Computed values

Crystal	Symmetry	System	Method	Remark	Result
AuSn$_{2}$	C2/c	-	r²SCAN+SOC	-	density of states within about 0.2 eV of the Fermi energy 0.401 states/eV per atom
Rh2O3(II)-type ferric oxide	-	manganese substitutional on iron, 1 in 16	r²SCAN+rVV10	-	net magnetic moment of the simulation cell (spin only) 77 μ_B; maximum spin magnetic moment on a single atom 4.053 μ_B
YPd$_{2}$Au$_{8}$	-	(100) thin film, about 7 Å thick (on the ordered crystal's own axes), with Ag for the outermost Au	DFT (PBEsol)	-	average nearest-neighbor distance ⟨d$_{NN}$⟩ 2.729 Å; thickness between the outermost atoms 5.957 Å; minimum distance d$_{min}$ from a substitution site to any atom in the rest of the slab 2.811 Å
ScFe2CP	Cmcm	Zr substituting for Sc, 1 in 6	DFT (PBEsol)	-	substitution energy E$_{sub}$ -0.08 eV
Nb$_{2}$Sn$_{3}$S$_{6}$Se$_{4}$	P1	tantalum substitutional on tin (next to 4 S and 2 Se), 1 in 6	DFT-LDA	doubtful: it includes the strain energy of another functional's geometry	substitution energy E$_{sub}$ -1.63 eV
K$_{3}$TeH	Pm$\bar{3}$m	neutral potassium vacancy, 40-atom cell, from the pure elements	PET-OMat-S (machine-learned potential)	-	formation energy E$_{f}$ 1.03 eV
Ca4Zn3Sn	R-3m	(10-10) surface, 6.0 Å film	PET-MAD-S 1.6 (machine-learned potential)	-	surface energy per unit area 0.78 J/m2
MnFe$_{4}$PtNi$_{2}$	Cm	(010) facet, 6.8 Å film	r2SCAN meta-GGA	doubtful: it includes the strain energy of another functional's geometry	surface energy per unit area 2.09 J/m2